Computed values

[HISS] GaAu2Zr (Fm-3m), (110)-oriented surface, t_film = 4.6 Å (remark: doubtful: it includes the strain energy of another functional's geometry): specific surface energy = 1.17 J/m2
[PBEsol+DMFT] BiNiLaBaO6 (Cm): maximum PM-phase persistent d-shell moment = 0.209 μ_B, max. instantaneous d moment = 1.277 μ_B
[SevenNet-l3i5 (machine-learned potential)] Al3Ga4Sb7 (R3), neutral Al-on-Sb antisite (next to 1 Al and 3 Ga), 28-atom simulation cell, with respect to the elemental phases: formation enthalpy = 0.92 eV
[r2SCAN] ordered Hf0.25Zr0.75S2, atomically thin sheet: ionization energy = 6.78 eV
[r2SCAN] MoTi (Pmmn), (010)-oriented surface, t_film = 7.9 Å: density of electronic states g(E) within roughly 0.2 eV on either side of the Fermi level = 1.029 states/eV per atom
[vdW-DF-C09] Pd3CoFe2 (P4/mmm): magnetic moment = 1.48 Bohr magnetons per atom
[r2SCAN+rVV10] PbSnO3 (R-3): crystal density = 7.574 g/cm3, average nearest-neighbour interatomic distance = 2.105 Å, lattice parameter a = 5.435 Å, mean separation ⟨d⟩ between tin and its 6 closest neighbors = 2.067 Å; vs measured: PbSnO3 (phase not stated): density = 8.1 g/cm³
[PBEsol] Ni6Pd2N (Fm-3m): min. optical phonon freq. at Γ (imag. as negative) = 96.24 cm^-1
[HISS] Nb2Sn3 (Cmce): density of electronic states g(E) within roughly 0.4 eV on either side of the Fermi level = 0.419 states/eV per atom
[MACE-MPA-0 (machine-learned potential)] Ni9Ge2As (P4/mmm), Si substituting for Ge, on 1 of 8 sublattice sites: substitution energy E_sub = -0.64 eV
[HSE06] RuW4Ta5, (110) thin film, thickness ~9 Å, Co replacing the outermost Ru atoms: theoretical electronic band gap = 0.00 eV
[BEEF-vdW] W2Ta3N5 (P-6m2), neutral Ta-on-W antisite, calculated in a cell of 40 atoms: density of electronic states g(E) within roughly 0.4 eV on either side of the Fermi level = 0.340 states/eV per atom
[PBE0] CsKO (C2/m), neutral K interstitial, 36-atom cell: maximum spin magnetic moment on a single atom = 0.015 μ_B
[HSE06] SnHgLa4Ag2 (Pmmm), Sb substituting for Sn, on 1 of 4 sublattice sites: substitution energy E_sub = -0.69 eV
[HSE06] In3Ga2N5 (Imm2), neutral Ga vacancy, 30-atom cell: mean radial shift ⟨Δr⟩ of the defect's first neighbours (negative if inward) = 0.317 Å, max. displacement of host atoms = 0.411 Å
[HSE06] Zn4Cr, (110) thin film, film thickness ~13 Å, {210}-oriented with respect to the parent cubic axes, Cd in place of the outermost Zn: magnetic moment = 0.77 Bohr magnetons per atom
[HSEsol] SrH2S2 (P-3m1), sheet, 4 layers: theoretical electronic band gap = 4.69 eV
[SCAN+rVV10] LiCl (P42/mnm), (101) surface, 10.1 Å film: electron affinity (EA) = 1.41 eV
[r2SCAN] Ni9Fe2Mn (Cmmm), Ag substituting for Ni (site 4 of 4), 11.1% Ag doping: lattice parameter a = 5.125 Å, length of lattice vector b = 15.53 Å, c = 3.486 Å, average bond length at the dopant site (12 nearest neighbors) = 2.604 Å, ΔV/V (per-atom volumes) = 5.446 %
[PBEsol] NiCo2FeB4 (Pm), Al substituting for Fe, on 1 of 4 sublattice sites: substitution energy E_sub = 1.62 eV
[r2SCAN] GaZnAgS3 (Cm), Se substituting for S (next to 1 Ag, 1 Ga and 2 Zn), on 1 of 18 sublattice sites: substitution energy E_sub = 0.32 eV
[r2SCAN] Ti3MgO6, (11-20) thin film, about 8 Å thick, orientation given in the ordered crystal's axes, with selenium in place of the outermost oxygen: electron affinity (EA) = 4.94 eV
[HSE06] Al5NiFe4 (P4/mmm), (110)-oriented surface, t_film = 6.1 Å (remark: doubtful: it includes the strain energy of another functional's geometry): specific surface energy = 1.17 J/m2
[MS1] Ga3Rh2Ru (P4/mmm): density of electronic states g(E) within roughly 0.2 eV on either side of the Fermi level = 0.268 states/eV per atom